AgCdAlTe3 [Cm], Co_Al, 1 in 6 by r2SCAN -> substitution energy 1.7 eV
ZrTaAlC [P6_3mc] by HSE06 -> elastic constant C33 281.4 GPa, elastic constant C44 134.9 GPa, Poisson's ratio (Hill average) 0.209
Si4CGe3 [P3m1], (11-20) surface, 9.2 Å film by r2SCAN -> ionization energy 5.0 eV
2H-tungsten telluride, Al_W, 1 in 8 by r²SCAN+rVV10 (remark: doubtful) -> substitution energy 1.7 eV
Sc3P [Pnma] by HSE06 -> density of states within about 0.4 eV of the Fermi level 0.529 states/eV per atom
Mg4PtSi2(11-20) surface [R-3m], 4.4 Å film by PBEsol -> density of states within about 0.2 eV of the Fermi level 0.476 states/eV per atom
In2PBi [I-42d], Sb substituting for Bi, 1 in 8 by MACE-MPA-0 (machine-learned potential) -> substitution energy -0.3 eV
Sn6GeSi5 [Pm], Sb_Si (site 3 of 5), 1 in 10 by MACE-MPA-0 (machine-learned potential) -> substitution energy 0.1 eV
Sn6B3O9Br2Cl [R3] by LDA (remark: doubtful: it includes the strain energy of another functional's geometry) -> energy of mixing from Sn2BO3Br and Sn2BO3Cl in the P321 structure 1.972 meV/atom
Ca2YAu3 [Cmmm], Y_Ca^0, 24-atom cell, from the pure elements by vdW-DF2 (remark: doubtful: it includes the strain energy of another functional's geometry) -> defect formation energy 0.1 eV
double perovskite Sc2MnNiO6(010) surface, 10.7 Å film by r²SCAN+rVV10 (remark: not the ground state) -> ionization energy 5.9 eV
Ti3Pt2NiSi3 [P3m1] by PBEsol -> energy of formation -0.9 eV/atom
SrMg3C8 [Cm] by r²SCAN+D4 (remark: doubtful: it includes the strain energy of another functional's geometry) -> energy of formation 0.2 eV/atom
K2SrSnBr6 [R3], V_Br^0 (site 2 of 2), 30-atom cell, from the pure elements by r2SCAN -> defect formation energy 3.5 eV
WRh3 [Pm-3m] by PET-OMAD-S (machine-learned potential) -> lowest optical phonon at the zone centre (negative if imaginary) 109.7 cm⁻¹
La3Ni2N3Sb2 [I4/mmm] by PBEsol+DMFT -> theoretical band gap 0.0 eV
SbAsTe3 [C2/m] by HSE03 -> theoretical band gap 0.4 eV
PdAuAg6 [P-6m2] by LDA -> density of states within about 0.4 eV of the Fermi level 0.273 states/eV per atom
CuSiO3 [Pmma] by DD-RSH-CAM (remark: not the ground state) -> theoretical gap between filled and empty levels 6.948 eV, largest spin moment on one atom 0.885 μB
BaYCuSe3(010) surface [P2_1/m], 6.1 Å film by r2SCAN -> ionization energy 4.4 eV
V2MoAl [P4_2/mmc] by PBEsol -> density of states within about 0.4 eV of the Fermi level 1.193 states/eV per atom
calcium nickel nitride [P4_2/mmc], B_N, 1 in 8 by r2SCAN -> density of states within about 0.4 eV of the Fermi level 0.401 states/eV per atom
2H-niobium disulphide, Sr_Nb, 1 in 8 by HSE06+D3(BJ) (remark: doubtful: the cells may differ in a second way, such as a distortion that only some of them made, so their differences needn't come from the stated change) -> density of states within about 0.4 eV of the Fermi level 0.398 states/eV per atom
TaNb7As3P5 [C2] by B3PW91 (remark: doubtful) -> theoretical widest gap near the Fermi level 0.541 eV, theoretical gap between filled and empty levels 0.541 eV